C16H8Br2N2 (space group Cc, #9) by r²SCAN+rVV10 => electron effective mass for density of states calculations 17 mₑ, effective density of states in the conduction band at 300 K 1.7e+21 cm⁻³, energy of the next conduction band above the lowest one 0.00 eV, effective mass (holes) 8.3 mₑ, effective hole mass for density of states calculations 8.2 mₑ, effective density of states for holes at T = 300 K 5.8e+20 cm⁻³
C14H11BrClNO (space group P-1, #2) by r²SCAN+rVV10 => electron effective mass for density of states calculations 6.4 mₑ, effective density of states in the conduction band at 300 K 4e+20 cm⁻³, energy of the next conduction band above the lowest one 0.19 eV, effective mass (holes) 2.5 mₑ, effective hole mass for density of states calculations 7.3 mₑ, effective density of states for holes at T = 300 K 5e+20 cm⁻³
Sn2NaIBr4 (space group C2/m, #12) by r²SCAN+rVV10 => electron effective mass for density of states calculations 0.89 mₑ, effective density of states in the conduction band at 300 K 2.1e+19 cm⁻³, energy of the next conduction band above the lowest one 0.32 eV, effective mass (holes) 0.82 mₑ, effective hole mass for density of states calculations 0.88 mₑ, effective density of states for holes at T = 300 K 2.1e+19 cm⁻³
C10H16B2N2O2 (space group C2/c, #15) by r²SCAN+rVV10 => electron effective mass for density of states calculations 6.3 mₑ, effective density of states in the conduction band at 300 K 4e+20 cm⁻³, energy of the next conduction band above the lowest one 0.12 eV, effective mass (holes) 7.8 mₑ, effective hole mass for density of states calculations 7.8 mₑ, effective density of states for holes at T = 300 K 5.5e+20 cm⁻³
AuK3H2 (space group P21/m, #11) by r²SCAN+rVV10 => electron effective mass for density of states calculations 1.0 mₑ, effective density of states in the conduction band at 300 K 2.6e+19 cm⁻³, energy of the next conduction band above the lowest one 0.00 eV, effective mass (holes) 1.4 mₑ, effective hole mass for density of states calculations 5.9 mₑ, effective density of states for holes at T = 300 K 3.6e+20 cm⁻³
CaKPS4 (space group P21/m, #11) by r²SCAN+rVV10 => electron effective mass for density of states calculations 0.94 mₑ, effective density of states in the conduction band at 300 K 2.3e+19 cm⁻³, energy of the next conduction band above the lowest one 0.20 eV, effective mass (holes) 1.4 mₑ, effective hole mass for density of states calculations 3.3 mₑ, effective density of states for holes at T = 300 K 1.5e+20 cm⁻³
Pt3Cs2Se4 (space group Fmmm, #69) by r²SCAN+rVV10 => electron effective mass for density of states calculations 2.4 mₑ, effective density of states in the conduction band at 300 K 9.5e+19 cm⁻³, energy of the next conduction band above the lowest one 0.30 eV, effective mass (holes) 0.93 mₑ, effective hole mass for density of states calculations 0.93 mₑ, effective density of states for holes at T = 300 K 2.2e+19 cm⁻³
C16H28N2NiO8 (space group P-1, #2) by r²SCAN+rVV10 => electron effective mass for density of states calculations 16 mₑ, effective density of states in the conduction band at 300 K 1.6e+21 cm⁻³, energy distance to the next-lowest conduction band with the same spin orientation 1.18 eV, separation between the spin-up and spin-down conduction band minima 2.52 eV, effective mass (holes) 18 mₑ, effective hole mass for density of states calculations 7.0 mₑ
K2Pd3Se4 (space group Fddd) by r²SCAN+rVV10 => electron effective mass for density of states calculations 2.2 mₑ, effective density of states in the conduction band at 300 K 8e+19 cm⁻³, energy of the next conduction band above the lowest one 0.20 eV, effective mass (holes) 1.8 mₑ, effective hole mass for density of states calculations 2.8 mₑ, effective density of states for holes at T = 300 K 1.2e+20 cm⁻³
Ba4CaMn2O9 (space group P321) by r²SCAN+U => electron effective mass for density of states calculations 9.8 mₑ, effective density of states in the conduction band at 300 K 7.7e+20 cm⁻³, energy distance to the next-lowest conduction band with the same spin orientation 0.00 eV, effective mass (holes) 15 mₑ, effective hole mass for density of states calculations 8.3 mₑ, effective density of states for holes at T = 300 K 6e+20 cm⁻³
Co3BiRb2F12 (space group C2/m, #12) by r²SCAN+U => electron effective mass for density of states calculations 5.8 mₑ, effective density of states in the conduction band at 300 K 3.5e+20 cm⁻³, energy distance to the next-lowest conduction band with the same spin orientation 0.22 eV, separation between the spin-up and spin-down conduction band minima 2.64 eV, effective mass (holes) 11 mₑ, effective hole mass for density of states calculations 7.8 mₑ
Li4PtSiO6 (space group C2) by r²SCAN => electron effective mass for density of states calculations 11 mₑ, effective density of states in the conduction band at 300 K 8.8e+20 cm⁻³, energy of the next conduction band above the lowest one 0.11 eV, effective mass (holes) 4.3 mₑ, effective hole mass for density of states calculations 4.1 mₑ, effective density of states for holes at T = 300 K 2.1e+20 cm⁻³
SrRbBr3 (space group R-3, #148) by r²SCAN+rVV10 => electron effective mass for density of states calculations 0.40 mₑ, effective density of states in the conduction band at 300 K 6.2e+18 cm⁻³, energy of the next conduction band above the lowest one 1.38 eV, effective mass (holes) 7.5 mₑ, effective hole mass for density of states calculations 7.2 mₑ, effective density of states for holes at T = 300 K 4.9e+20 cm⁻³
NbFeNaS3 (space group P21/m, #11) by r²SCAN => electron effective mass for density of states calculations 1.8 mₑ, effective density of states in the conduction band at 300 K 5.9e+19 cm⁻³, energy distance to the next-lowest conduction band with the same spin orientation 0.10 eV, effective mass (holes) 1.4 mₑ, effective hole mass for density of states calculations 5.6 mₑ, effective density of states for holes at T = 300 K 3.4e+20 cm⁻³
Fe6O7F5 (space group C2, #5) by r²SCAN+U => electron effective mass for density of states calculations 1.9 mₑ, effective density of states in the conduction band at 300 K 6.4e+19 cm⁻³, energy distance to the next-lowest conduction band with the same spin orientation 1.53 eV, separation between the spin-up and spin-down conduction band minima 1.34 eV, effective mass (holes) 1.8 mₑ, effective hole mass for density of states calculations 2.7 mₑ
CuCd2V2O8 (space group P-1) by r²SCAN => electron effective mass for density of states calculations 14 mₑ, effective density of states in the conduction band at 300 K 1.3e+21 cm⁻³, energy distance to the next-lowest conduction band with the same spin orientation 0.98 eV, effective mass (holes) 12 mₑ, effective hole mass for density of states calculations 11 mₑ, effective density of states for holes at T = 300 K 8.8e+20 cm⁻³